{"formula": "Ti3MoC3 (001)", "sg": "Cmcm, no. 63", "case": "film thickness 10.7 Å", "xc": "r2SCAN", "work function Φ [eV]": 4.18}